Computed values

IGZO (#160), cerium incorporated on the indium sublattice, ordered host, 1×10²⁰ defects per cm³ in charge state +1, at 300 K, within the RTA, excluding free-carrier scattering by HSE06 (partly with r²SCAN force constants) + T-matrix and Boltzmann transport (remark: the same calculation in r2SCAN missed its lab check on dopants that give free carriers; the defect's scattering is probably a little low; the real, disordered material conducts heat much less well) → phonon frequency (below which 50% of the heat is carried) 1.7 THz, phonon mean free path (below which 50% of the heat is carried) 170 nm
alpha-Ga2O3 (R-3c), S on O's site, neutral, 1e20 defects/cm³, 300 K, relaxation-time approximation by HSE06 (partly with r²SCAN force constants) + T-matrix and Boltzmann transport (remark: the same calculation in r2SCAN missed its lab check) → phonon frequency (below which 50% of the heat is carried) 2.5 THz, phonon mean free path (below which 50% of the heat is carried) 58 nm